Calculated properties

Zr8Fe2Rh (C2/m, No. 12) by DFT-r2SCAN -> net magnetization 0.00 μ_B/atom
Lu2CoGa3 (P-3m1, No. 164) by DFT-r2SCAN -> net magnetization 0.00 μ_B/atom
NiSbO(PO4)2 (Pnma, No. 62) by r²SCAN+U -> net magnetization 0.00 μ_B/atom
Ni9PdSb2 (P4/mmm, No. 123) by DFT-r2SCAN -> net magnetization 0.19 μ_B/atom
RbCoOSe (P21, No. 4) by r²SCAN+rVV10 -> net magnetization 0.00 μ_B/atom
NaCoFeF6 (P-31c, No. 163) by r²SCAN+U -> net magnetization 0.00 μ_B/atom
Co5ZnAl2B2 (P4/mbm, No. 127) by DFT-r2SCAN -> net magnetization 0.00 μ_B/atom
Cs5Tl2Br12 (P-1, No. 2) by r²SCAN+rVV10 -> net magnetization 0.05 μ_B/atom
LaTiTe3 (C2/m, No. 12) by r²SCAN+rVV10 -> net magnetization 0.20 μ_B/atom
CeFeO3 (Pnma, No. 62) by r²SCAN+U -> net magnetization 0.20 μ_B/atom
BaFe4B4 (P42/n, No. 86) by DFT-r2SCAN -> net magnetization 0.00 μ_B/atom
LiTlPaCl6 (P-31c, No. 163) by r²SCAN+rVV10 -> net magnetization 0.11 μ_B/atom
CaCoC2 (Cc, No. 9) by DFT-r2SCAN -> net magnetization 0.25 μ_B/atom
RhTiRuSe4 (Cm, No. 8) by DFT-r2SCAN -> net magnetization 0.05 μ_B/atom
Cr3MnPt12 (P4/mmm, No. 123) by DFT-r2SCAN -> net magnetization 0.00 μ_B/atom
CoSn3(PO4)4 (Pm) by r²SCAN+U -> net magnetization 0.00 μ_B/atom